Within r²SCAN, Ni$_\text{Cu}$ in Hf$_4$CuGaC$_2$ (space group P$\bar{6}$m2) (1 in 4) is found to have a lattice constant a of 3.268 Å, a lattice constant c of 13.56 Å, a mean distance from the doped site to its 6 nearest neighbours of 2.704 Å and a change in volume per atom of -0.594 %.
Co$_2$PtNi$_2$Al$_5$ (space group P4mm) was studied in r²SCAN, where its lattice constant a equals 2.847 Å and its lattice constant c equals 14.90 Å.
LaAgGa$_2$Al (space group I$\bar{4}$m2) was studied in r²SCAN, where its lattice constant a equals 4.302 Å and its lattice constant c equals 11.04 Å.
Within r²SCAN, P$_\text{Se}$ (site 2 of 4) in Cd$_3$SSe$_2$ (space group P3m1) (25% P) is found to have a lattice constant a of 4.225 Å, a lattice constant c of 21.04 Å, a mean distance from the doped site to its 4 nearest neighbours of 2.563 Å and a change in volume per atom of -2.197 %.
Within r²SCAN, HfZrTi$_4$N$_6$ (space group P3m1) is found to have a lattice constant a of 3.080 Å and a lattice constant c of 15.02 Å.
La$_4$Au$_3$Cu (space group Pmm2) was studied in r²SCAN, where its lattice constant a equals 3.974 Å, its lattice constant b equals 4.775 Å, its lattice constant c equals 11.44 Å, its density equals 9.260 g/cm³, its mean distance to the nearest neighbour equals 3.093 Å and its mean distance from Cu to its 9 nearest neighbours equals 3.123 Å.
Bi substituting for Nb in K2NbSnO6 (space group Fm-3m) (1 in 4) was studied in r²SCAN, where its lattice constant a equals 8.125 Å, its mean distance from the doped site to its 6 nearest neighbours equals 2.056 Å and its change in volume per atom equals 1.544 %.
Within GGA-PBEsol, Fe$_\text{Rh}$ in ZrRhPdNi (space group Pmmm) (1 in 8) is found to have a lattice constant a of 3.829 Å, a lattice constant b of 3.817 Å, a lattice constant c of 3.939 Å, a mean distance from the doped site to its 12 nearest neighbours of 2.713 Å and a change in volume per atom of -0.235 %.
Within r²SCAN, Sb$_\text{As}$ (4-fold site) in La$_2$MnIr$_4$As$_3$ (space group C222) (1 in 9) (remark: not the ground state) is found to have a lattice constant a of 5.952 Å, a lattice constant b of 5.951 Å, a lattice constant c of 10.61 Å, a mean distance from the doped site to its 4 nearest neighbours of 2.646 Å and a change in volume per atom of 1.389 %.
Mn$_\text{Au}$ (site 2 of 2) in TlAu$_3$O$_6$ (space group C2/m) (1 in 9) was studied in r²SCAN+rVV10, where its lattice constant a equals 10.35 Å, its lattice constant b equals 6.801 Å, its lattice constant c equals 3.918 Å, its mean distance from the doped site to its 4 nearest neighbours equals 1.890 Å and its change in volume per atom equals -3.069 %.
Y substituting for In in delafossite AgInO2 (space group R-3m) (1 in 7) was studied in r²SCAN, where its lattice constant a equals 3.314 Å, its lattice constant c equals 18.93 Å, its mean distance from the doped site to its 6 nearest neighbours equals 2.262 Å and its change in volume per atom equals 1.700 %.
HfZr$_2$ (space group P$\bar{6}$2m) was studied in r²SCAN, where its lattice constant a equals 5.593 Å and its lattice constant c equals 5.121 Å.